{"compound": "Si", "system": "substitutional Cd, charge-state-specific ground-state geometry", "method": "HSE06 hybrid DFT", "remark": "the spin is unsure", "transition level above the valence band top at a hydrostatic volume change of -1.5% (+1/0) [eV]": 0.193, "transition level above the valence band top at a hydrostatic volume change of +1.5% (+1/0) [eV]": 0.210, "transition level above the valence band top at -1% strain under uniaxial stress along [110] in the most favourable orientation (+1/0) [eV]": 0.095, "transition level above the valence band top at +1% strain under uniaxial stress along [110] in the most favourable orientation (+1/0) [eV]": 0.114}
{"compound": "monoclinic HfO2", "system": "substitutional P impurity at the Hf site, charge-state-specific ground-state geometry", "method": "HSE06 hybrid DFT", "remark": "not checked against measurements", "transition level above the valence band top at a hydrostatic volume change of -1.5% (+1/-1) [eV]": 3.218, "transition level above the valence band top at a hydrostatic volume change of +1.5% (+1/-1) [eV]": 3.182, "transition level above the valence band top at -2% biaxial strain in the (001) plane (+1/-1) [eV]": 3.357, "transition level above the valence band top at +2% biaxial strain in the (001) plane (+1/-1) [eV]": 3.143, "transition level above the valence band top at -1% strain under uniaxial stress along [100] (+1/-1) [eV]": 3.222, "transition level above the valence band top at +1% strain under uniaxial stress along [100] (+1/-1) [eV]": 3.159}